a parallel bilayer of H-WTe2 sliding from AbA BcB to AbA CaC stacking, sites lettered from the bottom, anions in capitals / r2SCAN+rVV10 (remark: this method missed its lab check) / Frenkel–Kontorova soliton width for a shear wall: 4.01 nm